tetragonal Cd2AsAt in I-42d
functional: r²SCAN
effective mass of electrons: 0.07 mₑ

rhombohedral PbCoF6 in R-3
functional: LDA
remark: doubtful: it includes the strain energy of another functional's geometry
formation energy: -2.03 eV atom⁻¹

tetragonal LiNiYSi2 in I-4m2
functional: MACE-MPA-0 (machine-learned potential)
cell volume per atom: 16.0 A^3/atom

GeSi9 in Imm2
functional: GFN1-xTB (tight binding)
hole eff. mass (directional harmonic avg.): 0.284 mₑ

L12 Ni3V in Pm-3m
functional: PBEsol
electronic DOS in a window of about ±0.2 eV centered on the Fermi energy: 1.260 states/eV per atom
average electron speed at the Fermi level: 1.523 10⁵ m/s
near-EF spin polarization: 84.36 %
arithmetic mean of the Voigt and Reuss shear moduli: 101.7 GPa
E_VRH: 266.5 GPa
elastic tensor component C11: 331.1 GPa

tetragonal In3CuSb2Te2 in P-4m2, uniaxial strain ε = -3% along [100]
functional: r²SCAN
lowest optical-branch frequency at the BZ center (negative for an imaginary mode): 34.83 cm^-1

tetragonal Al2TeSe4 in I4/m, under an applied pressure of 0.5 GPa
functional: DD-PBE0
calculated band gap Eg: 2.10 eV

monoclinic ordered Ba1.5Sr0.5CdS3 in Cm
functional: r2SCAN+D4+SOC
cell volume per atom: 27.7 A^3/atom

In3Ga2B2P7 in R3m
functional: HSE06
calculated band gap Eg: 0.52 eV

rhombohedral TaCs3SeTe3 in R3m
functional: N12
calculated band gap Eg: 1.65 eV

gamma'-MoC in P63/mmc, at 4 GPa
functional: WC
electronic DOS in a window of about ±0.2 eV centered on the Fermi energy: 0.351 states/eV per atom

monoclinic HgAg2SiS2Se2 in C2
functional: PET-OMat-S (machine-learned potential)
B0: 44 GPa

monoclinic TlWOBr4 in C2/m
functional: vdW-DF3-opt2
cell volume per atom: 26.0 A^3/atom

ZrAlC2 in P4/mmm
functional: PBEsol
D_calc: 5.138 g cm⁻³
average nearest-neighbor distance ⟨dNN⟩: 2.212 Å
cell parameter a: 3.223 Å
lattice constant c: 4.424 Å
avg. NN distance at the Zr site (6 neighbors): 2.257 Å

inverse Heusler GaNiMn2 in F-43m
functional: r2SCAN+rVV10
net spin moment: 2.18 μ_B/atom

HfTiSi2O8 in C222
functional: r²SCAN
remark: without LO-TO splitting
highest phonon wavenumber at q = 0 (without LO–TO splitting): 912 cm^-1

monoclinic ordered Sc0.6In0.4N in C2/m
functional: PBEsol
effective mass of electrons: 0.47 mₑ

La2Pd2GeAs in P-6m2
functional: HSE06
remark: without LO-TO splitting
highest phonon wavenumber at q = 0 (without LO–TO splitting): 209 cm^-1

zinc-blende GaAs
functional: AFQMC
cohesive energy: 3.391 eV atom⁻¹
measured: cohesive energy 3.26 eV per atom (printed per chemical bond, four bonds per atom pair)

tetragonal SrNaP in P4/nmm
functional: r²SCAN
formation energy: -0.78 eV atom⁻¹

trigonal ordered Cd0.375Hg0.25Zn0.375S in P3m1
functional: EV93
remark: doubtful
average electronic part of the relative permittivity: 5.933
directionally averaged long-wavelength refractive index: 2.436

Rh2CuAl3 in P4/mmm
functional: optB88-vdW
formation energy: -0.78 eV atom⁻¹

HgB2C8P8 in P-3m1
functional: HSE06+D3(BJ)
formation energy: 1.26 eV atom⁻¹

orthorhombic ordered Mg0.25Zn0.75S0.25Se0.75 in Pmm2
functional: DD-RSH-CAM
calculated band gap Eg: 3.40 eV